First-principles data

compound & symmetry & system & method & theoretical energy band gap [eV] & measured \\
\hline
iridium monosilicide & No. 62 & on the lattice of NiSi & r2SCAN & 0.00 & - \\
MgScNi & No. 63 & - & HSE06 & 0.00 & - \\
MgLu2SiO6 & I4/m & - & HSE06 & 5.63 & - \\
LaYO2 & No. 166 & at 1.5 GPa & PBEsol & 0.00 & - \\
Ba4N2HI & R-3m & - & LDA (VWN) & 1.06 & - \\
ScAlTa2O8 & No. 10 & - & HSE06 & 3.87 & - \\
β-iron monoboride & - & - & r2SCAN+rVV10 & 0.00 & band gap 0 eV (a metal, no gap) \\
Cr7Ge & No. 200 & +1% biaxial strain in the (001) plane & r2SCAN+SOC & 0.00 & - \\
ordered GeS1.5Se0.5 & No. 6 & +1% biaxial strain in the (100) plane & B1WC & 1.03 & - \\
ordered PbGe0.25Sn0.75 & No. 8 & - & PBEsol & 0.00 & - \\
Zn3SSe2 & No. 119 & +2.4% biaxial strain in the (001) plane & HSE06 & 2.52 & - \\
Li2ZnSiS4 & Pmn21 & - & HISS & 4.68 & Li2ZnSiS4 (orthorhombic): band gap 3.9 eV \\
TlCdRhCl6 & No. 149 & +1% biaxial strain in the (10-10) plane & HISS+SOC & 3.92 & - \\
Ni2C & No. 189 & - & HSE06 & 0.00 & - \\
KCdGaTe3 & No. 1 & - & LDA & 0.20 & - \\
NbGe & No. 194 & on the lattice of HfGe & PBEsol & 0.00 & - \\
BaCa4Bi2O2 & No. 25 & - & HISS+SOC & 0.62 & - \\
SrIn2O4 & Pnma & +1.2% uniaxial strain along [001] & DD-r2SCANH & 4.49 & unstrained SrIn2O4 (tunnel structure, Pnma): band gap 3.6 eV \\
Sr4PbSe5 & No. 87 & on the lattice of Sr4PbS5 & HISS & 2.72 & - \\
Co4Ti3Ni & No. 229 & - & WC & 0.00 & - \\
SrMgPtGe2 & I-4m2 & +1.5% biaxial strain in the (001) plane & HSE06 & 0.00 & - \\
VPtAl & F-43m & - & HSE06 & 0.83 & - \\
HfTaCoNi & No. 38 & - & LDA & 0.00 & - \\
HfSn2Se6 & No. 164 & - & vdW-DF-cx & 0.43 & - \\